formula	space group	system	method	site-projected net spin of p character (PAW sphere) [electrons]
quartz (SiO₂)	P3₂21	Cu at the Si position, charge -2, spin 1/2, about C2 symmetry, nucleus: O with 1 Si at 1.56 Å and 1 Cu at 1.92 Å, 1.92 Å from the atom with the most spin, mean of 2 alike	hybrid DFT (HSE06)	0.029